First-principles data

Task: estimate the the filling of voids (a learned potential's choice of filling) result for MgP4 (P21/c) (element: Cu).
Answer: incorporated Cu content x (atoms/f.u.) 0.67